Simulation summary

tetragonal Au5 Co4 In1 in P4/mmm
functional: DFT (LDA)
magnetic moment: 0.6 μB/atom

monoclinic Mo1 Pt2 S6 in C2/m
functional: vdW-DF-C09
magnetic moment: 0.2 μB/atom

Fe6GaCd in P4/mmm, on the lattice of Fe6GaIn
functional: r2SCAN+SOC
magnetic moment: 1.9 μB/atom

tetragonal Co5 Fe2 Ni1 in I4/mmm, [001] axis strained uniaxially by -3%
functional: DFT-HSE06
remark: doubtful: the cells may be in different spin or electronic states, so their differences needn't come from the stated change
magnetic moment: 2.0 μB/atom

FePtNi2Si5 in Imm2
functional: DFT-r2SCAN
magnetic moment: 0.2 μB/atom

rhombohedral Ni1 Rh3 in R-3m
functional: DFT-r2SCAN
magnetic moment: 0.3 μB/atom

beta-USi<sub>2</sub>, +3% (10-10) biaxial strain, out-of-plane dimension fixed
functional: DFT-HSE06
magnetic moment: 0.7 μB/atom

tetragonal Au2 Ni1 Pd3 in P4/mmm, spins antiparallel between neighbouring (100) planes
functional: BLYP
magnetic moment: 0.0 μB/atom